Formula	Space group	Functional	Remark	Highest phonon wavenumber at q = 0 (without LO–TO splitting) [cm⁻¹]
TiWAs2	Pmc21	PET-OMat-S (machine-learned potential)	without LO-TO splitting	323
orthorhombic CaRhCoSnSi	Imm2	SevenNet-0 (machine-learned potential)	without LO-TO splitting	399
orthorhombic Li2SiTe3	Imm2	GGA-PBEsol	without LO-TO splitting	394
PtN2O2	R-3m	MACE-MPA-0+D3(BJ) (machine-learned potential)	doubtful: it relaxed to a cell whose proportions differ from the given one's by over 8%; without LO-TO splitting	2485